Computed values

Ti₃Hf₂C₂N₃ (space group #139), (001) biaxial strain, ε = +1.6% / LAK / average volume per atom 11.3 Å³ per atom
Ba₃Sn₂As₄ (space group #14), uniaxial ε_[001] = +3.6%, ε_⊥ = 0 / DFT-PBEsol (remark: doubtful: the k-points may have missed a band edge, or a crossing of bands) / CBM effective mass 0.59 m0
HfSn₃S₈ (space group #115), P = 3 GPa / r²SCAN+D3(BJ) / relative volume variation -5.339 %
CSi₂O₆ (space group #5) / MACE-MPA-0+D3(BJ) (machine-learned potential) (remark: without LO-TO splitting) / maximum zone-center phonon frequency (no LO-TO splitting) 1150 cm^-1